compound	space group	functional	Θ$_{D}$ (elastic) [K]
Ti$_{3}$Co$_{3}$SiGe$_{2}$	P$\bar{6}$	PET-OMat-S (machine-learned potential)	481.1
Co$_{3}$CuAg$_{2}$Sn$_{2}$	Pmm2	PET-OMat-S (machine-learned potential)	251.7
ordered Rb$_{0.25}$Na$_{0.75}$F	Pm$\bar{3}$m	AM05	364.6
Hf$_{2}$AsO$_{2}$Br	P2$_{1}$	MACE-MPA-0+D3(BJ) (machine-learned potential)	283.7